Calculated properties

Calculations on the first intermediate in the aqueous cleavage of the B-N bond of B(NH2)2-NHB(NH2)2 (a cluster model of boron nitride) by water (helped by H3PO4) (3 further explicit waters, etchant at 1 mol/L, associative path; at this point: adduct) with B3LYP-D4/C-PCM yield a distance between the central B and the leaving N of 1.517 Å, a boron–oxygen distance in the new bond of 1.475 Å and an angle between the newly formed bond and the leaving-group bond of 114 deg.